When an O atom (bonded to 3 In and 1 Zn at 2.00 to 2.25 Å) in amorphous InZnO_x (In/Zn = 1/1) (pristine structure from quench run 5) is calculated with LAK on r2SCAN geometries (remark: such values missed their lab check; a learned potential made the glass), the ¹⁷O quadrupole coupling C_Q (eQV_zz/h) is -2.45 MHz.
When the band of the Hf-O stretch of O bonded to Ga and Hf (mixed with the Ga-O stretch of O bonded to Ga and Hf; one mode per cell) at the reacting site after the step Ga-O-H* + HfCl4 → Ga-O-HfCl3* + HCl (earlier: GaMe3 binds at O-H and loses Me as CH4, then H2O replaces the grafted group's Me with OH, releasing CH4 (twice)) on low-cristobalite SiO₂(101) (single-silanol coverage: 4.9 nm⁻²) (computational cell 1.6 nm² in area) is calculated with rev-vdW-DF2 (remark: not checked against measurements; the product may have lower forms), the IR intensity per cell with the field normal to the surface is 130 km/mol.
When the etch step (*Si)SiI3 + I(g) → *Si• + SiI4(g) (I• breaking the last Si-Si back bond; once the site has reacted with 2 HI) on Si(111), with one H on each top Si atom (1.15 nm² cell) is calculated with HSE06-D3(BJ)//r2SCAN+rVV10 (remark: not checked against measurements; without the halogen atom's spin-orbit coupling), the pre-reaction adsorption energy, negative for a bound state is -0.68 eV.
We ran LAK on r2SCAN geometries on an O atom (bonded to 1 Ga and 2 Zn at 1.79 to 1.96 Å) in a-In–Ga–Zn–O with cation ratio In:Ga:Zn = 1:3:6 (pristine structure from quench run 5) (remark: such values missed their lab check; a learned potential made the glass) and found that its ¹⁷O quadrupole coupling C_Q (eQV_zz/h) is 4.65 MHz.
We ran r2SCAN on HSE06 geometries on a manganese dopant on a silicon site in 3C-SiC (3C polytype, charge 0, spin 3/2, about Cs symmetry, nucleus: Mn with 4 C at 1.97 to 1.99 Å, part of the defect and with the most spin) (remark: not checked against measurements) and found that its CQ(⁵⁵Mn) is -81.0 MHz.
When a sulfur dopant on a nitrogen site complexed with a germanium dopant on an aluminum site in wurtzite AlN (charge +1, spin 1/2, about Cs symmetry, nucleus: Al with 4 N at 1.87 to 1.90 Å, 3.21 Å from the atom with the most spin, mean of 2 alike) is calculated with DD-PBE0 on HSE06 geometries (remark: this charge is never the stable one; the isotropic part lacks core polarization), the isotropic hyperfine parameter a for ²⁷Al is 13.1 MHz and the ²⁷Al anisotropic hyperfine constant b (A∥ = a + 2b) is 1.38 MHz.
When the aqueous cleavage of the Si-P bond of SiH2(OH)-PH2 (a cluster model of phosphorus-doped silicon) by F⁻ with NH4⁺ (3 additional explicit water molecules, 1 M preassociated etchant, associative pathway) is calculated with ωB97M-V/C-PCM//B3LYP-D4 (remark: this method missed its lab check; the change with temperature is unreliable), the log10 of the reaction rate per bond in 1/s from the Eyring equation at 80 °C with the preassociated etchant complex at 1 M is 5.6.
When an O atom (bonded to 3 In and 1 Ga; 2.67 Å from the defect) at an O vacancy (charge 0; the missing O was bonded to 1 In and 2 Ga; nearest metals Ga at 1.5 Å, In at 1.5 Å, Ga at 2.5 Å, Ga at 3.3 Å and In at 3.4 Å) in amorphous InGaO_x (In/Ga = 1/2) is calculated with LAK on r2SCAN geometries (remark: such values missed their lab check; a learned potential made the glass), the ¹⁷O quadrupole coupling C_Q (eQV_zz/h) is -2.98 MHz.
We ran RPBE//rev-vdW-DF2 on the reaction Ru(chd)(CO)3* → Ru(cyclo[CH2CHCHCHCHCH])(CO)3* + H* on Al-terminated RuAl(100) precovered with 1.2 chd per nm² (1.61 nm² cell, chd: 1,3-cyclohexadiene) (remark: the reactant is unbound in this method, so this means little) and found that its ETS − EIS, with the adsorbed reactant as initial state is 1.34 eV.
We ran r2SCAN with semicore states on a Zn atom (bonded to 5 O at 1.95 to 2.26 Å) in amorphous Ga-Zn oxide (Ga:Zn = 1:2) (defect-free, quenched sample 4) (remark: such values missed their lab check; a learned potential made the glass) and found that its ⁶⁷Zn quadrupolar coupling constant C_Q is 22.9 MHz.
When Si₃H₈* → SiH₃SiH₂* + SiH₃* on I-precovered, Si-terminated TaSi₂(10-12) (6.5 I/nm²) (slab area 1.53 × 10⁻¹⁴ cm² per cell) is calculated with optB88-vdW//rev-vdW-DF2 (remark: not checked against measurements; the surface itself rearranges; an adsorbed state may be short-lived; it may split as it lands; the layer rearranges into a higher form than its reference, and a lower one may exist; the search may have missed a lower arrangement of the layer), the energy change of the surface reaction, each species adsorbed on its own is 1.84 eV.
We ran rev-vdW-DF2 on the reaction HCHO* → CH2* + O* on Ru(0001) precovered with 5.9 CH3 per nm² (1.02 nm² cell) (remark: this method missed its lab check on clean surfaces' barriers; any barrier to entering the layer is left out) and found that its apparent activation energy relative to the gas-phase reactant is -0.29 eV.
We ran RPBE//r2SCAN+rVV10 on initially bare (110)-oriented rutile GeO₂ after a surface uptake of 8.4 × 10¹⁴ HCl/cm² (periodic surface cell, 1.07 nm² in area) (remark: sensitive to the slab's thickness) and found that its change in the vacuum level from the unmodified surface, with potentials aligned deep in the slab is 0.45 eV.
When Fe on Ga's site next to a vacancy of N in wurtzite GaN (P63mc) (net spin 5 μB at charge +3 and 4 μB at charge +2, in a metastable form at charge +3) is calculated with DFT (r2SCAN) (remark: one charge would lose its carrier to a band; from an extrapolated curve; such barriers missed their lab check, and real ones can be far lower), the Marcus activation energy for hole capture by the defect in charge state +2 is 0.64 eV.
We ran rev-vdW-DF2 on an ordered monolayer of the aminosilane C16H37NSi (O-H* + R-SiMe2(NMe2) → O-SiMe2R* + HNMe2, R = dodecyl) on m-HfO₂(001) (hydroxylated, 7.6 bridging OH per nm²) (Γ = 2.53 molecules nm⁻², 2/cell) (remark: this kind of calculation missed its lab check) and found that its monolayer height, measured from the uncoated surface's highest atom to the molecules' highest atom with H omitted is 9.9 angstrom.
We ran optB88-vdW//rev-vdW-DF2 on CH₃CH(CH₃)OH* → CH₃CH(CH₂)OH* + H* on acac-precovered Rh(111) (1.9 acac/nm²) (1.57 nm² cell, acac: acetylacetonate) (remark: the same calculation in rev-vdW-DF2 missed its lab check on clean surfaces' barriers) and found that its ETS − EIS, with the adsorbed reactant as initial state is 0.90 eV.